Calculated properties

Formula; Space group; Theory; Density of states within about 0.2 eV of the Fermi level [states/eV per atom]
ReSSe; P-6m2; DFT-LDA; 0.839